First-principles data

## gas-phase reaction SiF3(StBu) → SiF3(SH) + Me2C=CH2
r2SCAN-D4//PBE0-D3(BJ) results
remark: not checked against measurements
heat of reaction at 298 K (ΔH, negative if exothermic): 79.9 kJ mol⁻¹

## tetragonal BaTiO3(001) thin film (space group P4mm) with vanadium (001) top and bottom electrodes shorted together, 16 cation planes thick, ending in TiO2 below and BaO above, bcc V strained to fit the film, abrupt single-domain model, polarized away from the top interface, reached by spontaneous reversal from the opposite polarity, at the interface that the polarization points away from
r2SCAN+rVV10 results
remark: not checked against measurements; the electrode is strained by up to 5.9%
O(film)–V(electrode) contacts per unit interface area: 6.4 per nm²
minimum O(film)–V(electrode) interatomic distance d_min: 1.80 Å
mean interfacial bond length between film O and electrode V: 1.80 Å
Ba(film)–V(electrode) contacts per unit interface area: 31.8 per nm²
minimum Ba(film)–V(electrode) interatomic distance d_min: 2.91 Å
mean interfacial bond length between film Ba and electrode V: 3.52 Å

## B2 nickel monoaluminide, Ag dopant on an Al site (Ag_{Al})
r²SCAN results
remark: not checked against measurements
one third of the trace of the isotropic elastic dipole tensor, Tr(P)/3 (positive if the defect expands the lattice): 4.6 eV

## bare W(110) surface, reaction Hf(MeCp)2Me(OMe) → Hf(MeCp)2(OMe)* + Me* (Hf(MeCp)2Me(OMe) = methoxo(methyl)bis(methylcyclopentadienyl)hafnium) at a full inhibitor layer of trimethoxy(propyl)silane (bound by Si(nPr)(OMe)3 → SiC5H13O2* + CH2O* + ½ H2; 2.0 per nm²), less one molecule per cell,, 1.48 nm² surface unit cell, gas-phase pressure of 10 Pa
transition-state theory on optB88-vdW//r2SCAN+rVV10 results
remark: not checked against measurements; from a constrained structure, not a true saddle; the reference layer relaxed to a lower form; with estimated vibrations
activation energy for reaction out of the adsorbed state from the Arrhenius equation at 250 °C: 0.61 eV
log10 of the surface reaction rate constant relative to the adsorbed state, k in s⁻¹, T = 250 °C: 7.2
base-10 logarithm of the per-site forward rate in s⁻¹ at 250 °C, assuming no reverse reaction: 4.1

## pristine Ir(111), surface Ir atom (bonded to H and 9 Ir, and to Si of the adsorbate; 0.1 Å above the adsorbate-free surface's top heavy atom; one of 3 alike) beside reacted SiH3(NEt2) (split into C4H10NSi (on Ir) and 3 × H (on Ir)), adsorbed at an areal density of 0.98/nm²
r2SCAN+rVV10 results
remark: other products may be lower
internuclear distance of the iridium-hydrogen bond: 1.79 Å
length of the shortest iridium–iridium bond: 2.71 Å
d_max(Ir–Ir): 2.83 Å
Ir–Si bond length to the adsorbate: 2.29 Å

## a-In–Ga–Zn–O with cation ratio In:Ga:Zn = 2:1:3, O atom (bonded to 1 In and 2 Zn; 3.02 Å from the defect) at interstitial H (charge -1; as H on metal; nearest metals Zn at 1.7 Å, In at 2.0 Å, Zn at 3.0 Å, In at 3.0 Å and Zn at 3.5 Å)
r²SCAN results
remark: such values missed their lab check; a learned potential made the glass; usually not the lowest form at this charge
¹⁷O QCC (C_Q): 3.54 MHz
asymmetry η_Q of the quadrupole coupling tensor: 0.29

## CoH(PF3)2* dissociation to Co(PF3)2* + H* on the CoAl(110) surface exposing both Al and Co
harmonic transition-state theory on optB88-vdW//rev-vdW-DF2 results
remark: the same calculation in rev-vdW-DF2 missed its lab check on barriers; the saddle has no imaginary mode on a rigid slab
log10 of the forward rate constant in s⁻¹ at 200 °C: 10.6
log10 of the forward rate constant in s⁻¹ at 300 °C: 10.9
log10 of the forward rate constant in s⁻¹ at 400 °C: 11.2
log10(k_rev/s⁻¹) at 300 °C, per site at unit coverages: 8.4

## Ru in P63/mmc, randomly placed interstitial N atoms, 12.0 per 100 lattice sites, atoms at rest, averaged over directions
PBEsol + Kubo-Greenwood results
remark: not checked against measurements
electrical resistivity in the T → 0 limit: 52.6 uOhm cm
residual resistivity per unit defect concentration: 4.4 μΩ cm per % of sites

## interstitial Cl in amorphous InGaZnO4 (cooled at 270 K/ps), at a site where it rests at charge -1 as a chloride ion, with Cl bonded to Zn at 2.34 Å, In at 2.53 Å, Fermi level at the conduction band minimum, against ½Cl2
HISS results
remark: a learned potential made the glass; not checked against measurements; one site in one model
formation energy in charge state -1: -1.79 eV

## cleavage of nitrogen from surface-bound CH3N, with CH3 and N both staying adsorbed, on RuAl(100) terminated by aluminum
harmonic transition-state theory on RPBE//rev-vdW-DF2 results
log10 of the forward rate constant in s⁻¹ at 200 °C: -4.3
log10 of the forward rate constant in s⁻¹ at 300 °C: -1.1
log10 of the forward rate constant in s⁻¹ at 400 °C: 1.1
log10(k_rev/s⁻¹) at 300 °C, per site at unit coverages: -7.3

## Ga2O3 in the amorphous phase, Ga atom (bonded to 4 O and 1 H; to 4 O without the defect; 1.86 Å from the defect) at interstitial H (charge -1; as H on metal; nearest metals Ga at 1.5 Å, Ga at 1.9 Å, Ga at 2.9 Å, Ga at 3.2 Å and Ga at 3.3 Å)
r²SCAN results
remark: such values missed their lab check; a learned potential made the glass; usually not the lowest form at this charge
⁷¹Ga C_Q: -30.5 MHz
asymmetry η_Q of the quadrupole coupling tensor: 0.59

## complexation of aqueous [B(OH)3] by C2H4O2 to form [B(C2H3O2)(OH)2] with loss of H2O, ligand, in any protonation state: acetate
ωB97M-V/C-PCM//B3LYP-D4 with no outer waters results
remark: not checked against measurements, and ωB97M-V/SMD's mean absolute error on binding constants is 8.1 log units
logarithmic equilibrium constant log K at 25 °C: -5.0

## amorphous oxide of In and Ga in the atomic ratio 1:1, Ga atom (bonded to 4 O; 2.88 Å from the defect) at interstitial H (charge +1; as a hydroxyl; nearest metals In at 2.6 Å, In at 2.7 Å, Ga at 2.8 Å, In at 2.8 Å and Ga at 2.9 Å)
r²SCAN results
remark: such values missed their lab check; a learned potential made the glass; the sign means little, as η is near 1
⁷¹Ga C_Q: 17.4 MHz
asymmetry η_Q of the quadrupole coupling tensor: 0.96

## 4H-silicon carbide, Zr dopant on a C site (Zr_{C}), Wyckoff 2a site, 4-fold coordinated by Si, mean neighbour distance 1.89 Å
DD-RSH-CAM results
zero-phonon transition energy for hole capture by the q = +1 defect: 1.75 eV
structural relaxation energy after a defect of charge +1 captures a hole: 0.36 eV
⟨ħω⟩ (h⁺ capture, initial q = +1): 60 meV
classical hole capture barrier from the configuration coordinate diagram (initial charge +1): 1.34 eV
luminescence peak if a centre of charge +1 captures a hole radiatively: 1.39 eV
spectral width of the emission at T = 300 K (h⁺ capture, initial q = +1): 0.38 eV

## cubic boron nitride in F-43m, O dopant on a N site (O_{N}), most favourable atomic arrangement for each defect charge
DD-r2SCAN results
remark: not checked against measurements
relaxation volume of the defect with charge -1, electron chemical potential at the VBM: 4.7 Å^3
relaxation volume in charge state -1 with the Fermi level at the conduction band minimum: 4.1 Å^3
min. slope of formation energy vs. (001) biaxial tensile strain across orientational variants of the defect, q = -1, E_F = VBM: -208 meV/%
largest (most positive) strain derivative of the formation energy among defect orientations, (001) biaxial tension, charge state -1, Fermi level at the valence band maximum: -146 meV/%
lowest slope of formation energy vs. tensile strain among defect orientations, uniaxial stress along [110], charge -1, Fermi level at the valence band maximum: -144 meV/%
max. dE_f/dε over orientations (uniaxial stress ∥ [110], tensile ε > 0, q = -1, E_F = E_VBM): -3 meV/%

## CH3NCH on Al/Rh-terminated RhAl(110)
rev-vdW-DF2 results
remark: this method missed its lab check
formation energy referenced to gas-phase CH4, NH3 and H2: 1.92 eV

## gaseous RuBr3⁺, triplet, cation of: ruthenium tribromide
B2GP-PLYP-D3(BJ)//ωB97X-D3(BJ) results
remark: the singlet is spin-contaminated, so the true gap is probably about twice this; a ground state's spin is unsure
singlet–triplet electronic energy gap (E_S − E_T): 0.22 eV

## zinc-blende SiGe in F-43m, complex of H at an interstitial site and a Si vacancy (H_{i}–V_{Si}), an ordered alloy, charge 0, spin 1/2, about Cs symmetry, nucleus: H with 1 Ge at 1.54 Å, part of the defect, 2.82 Å from the atom with the most spin
PBEsol on HSE06 geometries results
¹H Fermi contact coupling: 0.22 MHz
electron–nuclear dipolar coupling A_dip of ¹H (A∥ = A_iso + 2A_dip): 2.02 MHz
∫(ρ↑ − ρ↓) dV over the atom's Voronoi cell: 0.030 electrons

## SiO2 (amorphous, Si:OH = 6:1, model formula Si36O75H6), reaction Si-OH + HCl → Si-Cl + H2O of one molecule with one Si-OH bond, at one 1.62 Å bond picked as typical, with the attacked Si bonded to 4 O, and the leaving O to 1 H and 1 Si at an angle of 115° to the bond, at the transition state
r2SCAN+rVV10 results
remark: the glass is a bond-switching model; leaves out any barrier to the bond's final parting
Bader atomic charge Q of the attacked silicon centre: 3.23 e
QTAIM charge of the leaving O atom: -1.43 e
QTAIM charge of the molecule's Cl atom: -0.72 e
AIM charge on the hydrogen atom being transferred: 0.67 e

## Nb(110) bearing 0.8 terrace Br per nm², etch step *NbBr3 + *Br → NbBr4(g) (the Nb is an adatom, and takes Br from the terrace), 1.23 nm² slab cell
transition-state theory on RPBE//r2SCAN+rVV10 results
remark: not checked against measurements; the products lie above the transition state; the saddle may be that of another motion
lg(k/s⁻¹) for passage over the barrier at 25 °C: 4.1
lg(k/s⁻¹) for passage over the barrier at 250 °C: 7.6
lg(k/s⁻¹) for passage over the barrier at 600 °C: 9.5

## cleavage of fluorine from surface-bound SiHF, with SiH and F both staying adsorbed, on Mo3Si(110) terminated by silicon
rev-vdW-DF2 results
remark: not checked against measurements
reaction energy for separately adsorbed reactants and products: 0.15 eV

## gas-phase dissociation Ti(OMe)4⁺ → Ti(OMe)3⁺ + OCH3
ωB97M-V//ωB97X-D3(BJ) results
remark: not checked against measurements
energy of dissociation at 0 K: 1.73 eV

## free-standing (112) slab of tetragonal (P42/nmc) ZrO2 with 8 cation layers, Miller indices referred to a 3.6 × 3.6 × 5.2 Å cell, under -1.5% biaxial strain, clean surfaces
r2SCAN on r2SCAN+rVV10 geometries results
remark: not checked against measurements
γ_surf (mean of both faces, relative to the equally strained crystal): 1.65 J m-2
energy difference ΔE relative to the undeformed monoclinic (P21/c) bulk crystal: 561.1 meV per cation
energy of the corresponding bulk at the same strain with respect to unstrained monoclinic (P21/c) bulk: 99.1 meV per cation
absolute vacuum-level difference between the two surfaces: 0.00 eV

## reaction AlH(MeCp)* → Al(MeCp)* + H* on Al/Sc-terminated Al3Sc(111)
r2SCAN+rVV10//rev-vdW-DF2 results
remark: this method puts whole depositions too far uphill
reaction energy for separately adsorbed reactants and products: -0.24 eV

## isolated neutral Mg–Ir diatomic system, lowest-energy state found, zero impact parameter, as a function of c.m. collision energy
scalar-relativistic MP2 results
remark: not checked against measurements; lacks spin-orbit coupling, which matters here; less sure, as one determinant describes the pair poorly
distance of closest approach at 1 eV: 1.889 Å
distance of closest approach at 3 eV: 1.730 Å

## an O vacancy with added N near the interface of amorphous HfO2 on amorphous In2O3, 0.0 Å into the amorphous HfO2 from interface 1
r²SCAN results
remark: one site in one model; a lower structure may be missing; not checked against measurements
binding energy of N relative to a free N atom (positive if bound), Fermi level at the CBM of amorphous In2O3: 2.66 eV

## polar Pca2₁ phase of Hf0.5Zr0.5O2 with 6.25 cat.% Ce, (001) film, equibiaxial strain 0%, one SQS realization (Hf15Zr15Ce2O64), lowest unconstrained path found for polarization switching in 32 f.u.
GGA-PBEsol results
remark: not checked against measurements
activation barrier for ferroelectric switching: 36.2 meV per formula unit

## orthorhombic Ni3Sb in Pmmn, geometry optimized at the r²SCAN level, axis convention a < c < b
HSE06 + Boltzmann transport with a constant mean free path results
remark: the same calculation in r2SCAN missed its lab check
ordinary Hall coefficient R_0 at 295 K in a weak field parallel to a (negative for electron-like carriers): 0.968 ×10⁻¹⁰ m³/C
ordinary Hall coefficient for B ∥ b and ω_cτ ≪ 1 at 295 K (R_H < 0 for electrons): -0.426 ×10⁻¹⁰ m³/C
weak-field ordinary Hall constant at 295 K for a c-axis field (positive if hole-like): 0.031 ×10⁻¹⁰ m³/C
ordinary R_H at 295 K (low-field limit, directional average, negative if electron-like): 0.191 ×10⁻¹⁰ m³/C

## gas-phase reaction TiCp(OMe)3 → Ti(OMe)3 + Cp
a collision-limit estimate on ωB97M-V//PBE0-D3(BJ) results
remark: not checked against measurements; unsure, as CCSD(T) disagrees
log10 of an upper bound on the high-pressure rate constant in s⁻¹ at 200 °C: -8.6
log10 of an upper bound on the high-pressure rate constant in s⁻¹ at 300 °C: -3.2
log10 of an upper bound on the high-pressure rate constant in s⁻¹ at 400 °C: 0.5

## NHNH/Rh(111)
optB88-vdW//rev-vdW-DF2 results
remark: the same calculation in rev-vdW-DF2 missed its lab check
ΔE_ads (negative for stable adsorption): -1.94 eV
formation energy referenced to gas-phase NH3 and H2: 1.24 eV

## HF on a suspended single layer of WSe2, coverage 0.66 × 10¹⁴ cm⁻², molecular state
RPBE-D3//r2SCAN+rVV10 results
remark: not checked against measurements
binding energy to the surface (negative if bound): -0.15 eV

## P21/c HfO2 with 6.25% of the cations replaced by Si, in-plane lattice fixed to the polar phase's (001) plane at +3% biaxial strain, most stable orientation of this phase, one Hf30Si2O64 special quasirandom structure
r2SCAN+rVV10 results
ρ: 9.603 g/cm^3
effective IR-active phonon frequency: 339 1/cm